AlSbO4 [P2/c]
functional: AFQMC on cohesion (against r2SCAN)
correction by AFQMC to the cohesive energy: -0.01 eV per atom